According to LAK on r²SCAN geometries, a Ga atom (bonded to 4 O; 1.84 Å from the defect) at an O vacancy (charge +2; the missing O was bonded to 2 Ga and 2 Zn; nearest metals Ga at 1.8 Å, Zn at 2.3 Å, Zn at 2.6 Å, Ga at 2.6 Å and Zn at 3.0 Å) in a-GaZnO (Ga:Zn = 2:1) (remark: such values missed their lab check; a learned potential made the glass; includes a lasting rearrangement of the glass) has a ⁷¹Ga quadrupolar coupling constant C_Q of -16.6 MHz.

According to r²SCAN ΔSCF on r²SCAN+rVV10 geometries, a surface Al atom (bonded to F and 3 O; 1.6 Å below the adsorbate-free surface's top heavy atom) beside intact adsorbed AlEt3 on amorphous Al2O3 surface at a coverage of 7.2 F atoms per nm² (coverage 0.90 × 10¹⁴ cm⁻²) (remark: its lab check passed, but had no case like this; one small patch, and a learned potential made the glass; the surface is metastable, as it has a lower form; partly dissociated, with a bond stretched by over 18%; its calibration, in a metal, may not carry over; a bond of the surface opens) has an Al 2p3/2 BE (vs. E_vac of the adsorbate-free surface, one-point calibration to experiment) of 81.11 eV.